Na2ZnGe3 in Cm; r²SCAN, from the optical spectrum; ħω_p (Drude) 2.77 eV
(112) Y2Ge5 surface in Pmmn; r2SCAN; γ_surf 0.84 J m⁻²
BaGa2GeS6 in P1; an independent-particle absorption spectrum (r²SCAN, shifted to HSE06's gap); calculated absorption onset offset E_onset − Eg 0.09 eV; birefringence at a wavelength of 589 nm 0.059; RI at 589 nm 2.40
KSn4Se8 in R-3m; r²SCAN+rVV10; ρ 4.58 g/cm^3; cohesive energy of the solid 3.36 eV per atom; DOS at the Fermi level 0.23 per eV per atom
Tc4FeAl5 in Pmmm; r2SCAN; ρ 6.91 g/cm^3; E_hull (compound itself excluded from the hull) 168 meV atom⁻¹; cohesive energy of the solid 5.05 eV per atom; DOS at the Fermi level 0.47 per eV per atom
silver tin diselenide in R-3m; HSE06; bulk modulus calculated with the HSE06 hybrid functional 64 GPa; shear modulus calculated with the HSE06 hybrid functional 27 GPa; HSE06 Young's modulus 71 GPa
Sc3RhSi3 in Pnma; PBEsol; net magnetic moment μ 0.00 μB/atom
weberite calcium pyroantimonate; r²SCAN+U; net magnetic moment μ 0.00 μB/atom
(010) strontium trisulfide surface in Aea2; r²SCAN+rVV10; γ_surf 0.44 J m⁻²
(012) Sr2CuSi3 surface in Fmmm; r2SCAN; γ_surf 0.95 J m⁻²
Hf3Al in P63/mmc; r2SCAN; calculated electronic band gap 0.00 eV
MnPtSO6 in P-31c; PBEsol+DMFT at 600 K with no U on the anions; threshold energy hν for an absorption coefficient of 5 per μm (insulator, DMFT) 2.3 eV; absorption coefficient at a wavelength of 633 nm from dynamical mean-field theory 0.0 per μm; DMFT-calculated reflectivity R at λ = 633 nm 21 %; paramagnetic band gap in the DMFT optical calculation 2.3 eV; DMFT solar absorptance of a 200 nm film 22.5 %
perovskite yttrium orthoscandate; evGW0; calculated electronic band gap 7.49 eV [experimental value: YScO3 (phase not stated): band gap 5.8 eV (film, co-sputtered on Ge)]
La3TiO in Pm-3m; r²SCAN+rVV10; cell volume per atom 25.8 Å³ per atom
(11-23) Ca2Au7Al3 surface in P-6m2; r2SCAN; γ_surf 0.75 J m⁻²
sodium orthotellurate in R-3; r2SCAN; B0 46 GPa
ScNbSi in Pnma; r2SCAN (remark: the magnetic order is undecided); maximum on-site magnetic moment 0.18 Bohr magnetons; magnetisation μ0M 0.12 T; magnitude of the spin polarisation P at the Fermi energy 16 %; energy change from FM to the most stable non-FM ordering 0.0 meV per magnetic atom
Fe8In2Si in C2/m; r2SCAN; maximum on-site magnetic moment 2.78 Bohr magnetons; magnetisation μ0M 1.63 T; magnitude of the spin polarisation P at the Fermi energy 13 %; energy change from FM to the most stable non-FM ordering 45 meV per magnetic atom
SrGa2As2 in P2/m; strained cells' stresses (r²SCAN); input longitudinal modulus for the AMSET calculation 111 GPa
YZr4N6 in Cmcm; r2SCAN; minimum principal-axis plasma energy ħω_p,min 1.39 eV; plasma frequency anisotropy ωp,mid/ωp,max along the principal axes 0.40; solar absorptance of a flat surface 66 %; luminous transmittance in daylight (10 nm film) 83 %; −ε′/ε″ (633 nm) 0.00; optical reflectance for 633 nm light 15 %
double perovskite Sr2NiUO6; r²SCAN+U (remark: the magnetic order is undecided); net magnetic moment μ 0.00 μB/atom
HfSnO4 in P2/c; a calculation of effective masses (r²SCAN on HSE06's structure, without spin-orbit coupling); splitting between the top two valence bands at the VBM 0.24 eV
Sr5NbN5 in Pbcm; r2SCAN; net magnetic moment μ 0.00 μB/atom
Fe13Si3 in Pm-3m; G₀W₀@PBEsol; inelastic lifetime τ of 2 eV electrons from PBEsol-based G0W0 3.6 fs; inelastic mean free path λ for electrons at 2 eV from one-shot GW with a PBEsol starting point 1.0 nm; inelastic mean free path λ for electrons at 5 eV from one-shot GW with a PBEsol starting point 0.8 nm; G0W0/PBEsol hot-hole lifetime at 2 eV 2.6 fs; hole IMFP at 2 eV from PBEsol-based G0W0 0.3 nm; majority/minority spin ratio of the hot-electron mean free path at 2 eV from one-shot GW on top of PBEsol 9.4